Computed values

With r2SCAN with HSE06 band edges, we obtain for In(Cd) in monteponite (CdO) (growth conditions most conducive to defect formation) (remark: Its formation energy is below zero at every Fermi level, so either the crystal takes up this defect in bulk, or a competing phase that would limit it isn't listed) a formation energy (EF = Eg/2) of -1.69 eV.

With r2SCAN with HSE06 band edges, we obtain for F on S's site in FeSbS (space group P21/c) (in the growth that favours it most) (remark: further charges may be stable) a formation energy (EF = Eg/2) of 2.17 eV.

With r2SCAN+rVV10 with HSE06 band edges, we obtain for Vac(Sb) in rhombohedral CuSbS3 (space group R-3) (growth conditions most conducive to defect formation) (remark: further charges may be stable) a formation energy (EF = Eg/2) of 2.48 eV.

Calculations on S(O) in tetragonal SrTe3O8 (space group P42/m) (Wyckoff position 8k (0.19, 0.59, 0.19), at the defect's most favourable chemical potential limit) with r2SCAN with HSE06 band edges (remark: further charges may be stable) yield a formation energy (EF = Eg/2) of 4.94 eV.